DFT-r2SCAN gives Ag5Al (P-62m) a plasma frequency of 7.67 eV, an RMS Fermi velocity of 12.9 ×10⁵ m/s, a product of resistivity and mean free path of 10.9 ×10⁻¹⁶ Ω m², a min. plasma freq. of 7.20 eV, a largest principal value of ω$_p$ of 8.53 eV and a product of resistivity and electron mean free path along the most favourable axis of 9.10 ×10⁻¹⁶ Ω m².
DFT-r2SCAN gives La$_8$IrZn$_2$ (C2/m, no. 12) an average QTAIM charge of La of 0.71 e, an average QTAIM charge of Ir of -2.44 e and an average QTAIM charge of Zn of -1.61 e.
r2SCAN+rVV10 gives TlHg$_3$Se$_2$ (C2/m, no. 12) a centre of gravity of the occupied Se 4p states with respect to the Fermi energy of -2.93 eV.
DFT-r2SCAN predicts that Pd2Pt3B2 (C2/m) has a C$_{44}$ of 39.8 GPa, a C$_{55}$ of 46.5 GPa, a C$_{66}$ of 37.4 GPa, a C$_{15}$ of -4.3 GPa, a C$_{25}$ of -2.6 GPa and a C$_{35}$ of -8.3 GPa.
DFT-r2SCAN predicts that HfCo$_4$Ag (F$\bar{4}$3m, no. 216) has an unscreened Drude plasma frequency ħω_p of 4.06 eV, a lowest plasmon energy ħω_pl of 8.90 eV, a plasmonic figure of merit −ε′/ε″ at 633 nm of 0.36, a percentage of solar radiation absorbed by an opaque slab of 37 %, a visible transmittance T$_{vis}$ at a film thickness of 10 nm of 25 % and a ⟨ε$_2$^inter⟩ (800–2500 nm) of 52.
r2SCAN shifted to the HSE06 gap gives CaYAgSe3 (Cmcm) a theoretical offset of the absorption onset above the band gap of 0.38 eV, a direct absorption onset at α = 10 μm⁻¹ of 3.30 eV, an α$_{dir}$(589 nm) of 0.00 per μm and an ideal solar cell efficiency for a 0.5 μm thick absorber with direct absorption only of 10.4 %.
DFT-r2SCAN gives BaNbF₆ (barium niobium fluoride) (R3̄m, rhombohedral) an electron eff. mass (ab plane) of 42 m₀ and a m$_e$*[001] of 19 m₀.
DFT-r2SCAN predicts that CuAu$_5$ (Cmmm, no. 65) has an ε$_2$^inter(3 eV) of 7.4 and an ε$_2$^inter(5 eV) of 4.6.
r2SCAN+U gives Ba$_2$Ti$_2$F$_{11}$ (P3$_2$21, no. 154) an electric field gradient (EFG) V$_{zz}$ at titanium nuclei of -3.02 ×10²¹ V/m², a Ti quadrupolar asymmetry parameter η$_Q$ of 0.96, a Ti NQCC (absolute value) of 18.0 MHz and a highest nuclear quadrupole resonance frequency of titanium of 3.49 MHz.
r2SCAN+rVV10 predicts that Cs$_3$Pb$_2$I$_3$Cl$_4$ (Immm, no. 71) has an electric field gradient (EFG) V$_{zz}$ at lead nuclei of 6.48 ×10²¹ V/m² and a Pb quadrupolar asymmetry parameter η$_Q$ of 0.11.
r2SCAN shifted to the HSE06 gap gives Na₅US₅ (sodium uranium sulfide) (C2/m, monoclinic) a static index of refraction (electronic only) of 2.06, a clamped-ion dielectric permittivity ε(∞) of 4.26, a n(589 nm) of 2.19, a long-wavelength birefringence of 0.016, a Δn at 589 nm of 0.033 and a direct absorption onset at α = 1 μm⁻¹ of 3.11 eV.
r2SCAN+rVV10 gives KGaCl$_4$ (Pnna, no. 52) an enthalpy of formation of -1.79 eV/atom.